Computed values

Formula  System  Method  Remark  Result
an O vacancy holding one H in amorphous InGaZnO4 of low density (5.24 g/cm³)  mean over sites  HSE06 (relaxed in HSE06)  a learned potential made the glass; not checked against measurements; leaves out levels buried in the valence band, so may be too shallow; some of its traps are shallow in r2SCAN, and may ionise in a larger cell  filled Kohn-Sham defect level relative to the conduction band minimum (charge -1) -1.07 eV
H_O in a-GaZnO (Ga:Zn = 1:1)  mean over sites  r²SCAN  a learned potential made the glass; not checked against measurements; leaves out levels buried in the valence band, so may be too shallow; some of its traps are shallow in r2SCAN, and may ionise in a larger cell  filled Kohn-Sham defect level relative to the conduction band minimum (charge -1) -0.84 eV
interstitial H in non-crystalline In-Zn oxide of metal ratio In:Zn = 5:1  mean over sites  DD-PBE0  a learned potential made the glass; not checked against measurements; leaves out levels buried in the valence band, so may be too shallow; some of its traps are shallow in r2SCAN, and may ionise in a larger cell  filled Kohn-Sham defect level relative to the conduction band minimum (charge -1, as a hydroxyl beside two trapped electrons) -1.08 eV
hydrogen-occupied oxygen vacancy (one H) in a-In-Ga-Zn-O, metal atomic ratio In:Ga:Zn = 10:1:1  mean over 5 sites with 4 In around the site  HSE  a learned potential made the glass; not checked against measurements; leaves out levels buried in the valence band; some of its traps are shallow in r2SCAN, and may ionise in a larger cell  filled Kohn-Sham defect level relative to the conduction band minimum (charge -1) -0.42 eV
an O vacancy holding one H in amorphous In-Ga-Zn oxide (In:Ga:Zn = 1:3:6)  mean over sites  r²SCAN  a learned potential made the glass; not checked against measurements; leaves out levels buried in the valence band, so may be too shallow; some of its traps are shallow in r2SCAN, and may ionise in a larger cell  filled Kohn-Sham defect level relative to the conduction band minimum (charge -1) -0.42 eV